Computed values

| crystal | space group | theory | result |
|---|---|---|---|
| Li2AgUCl8 | P-1 | r2SCAN+U | hole effective mass at 4 degrees from the crystallographic c direction 2.6 m0; valence-band hole effective mass at an angle of 18° to the reciprocal axis a* 13 m0; hole mass along an axis tilted 25° from [110] 39 m0 |
| C6H3FeN2O5 | C2/c | r2SCAN+rVV10 | DOS effective mass m_d* of the conduction band 17 m0; CB effective density of states at room temperature 1.8e+21 cm⁻³; splitting between the lowest CB and the next like-spin CB 0.00 eV; valence-band hole effective mass 21 m0; m*_DOS,h 9.5 m0; valence-band effective DOS at room temperature 7.3e+20 cm⁻³ |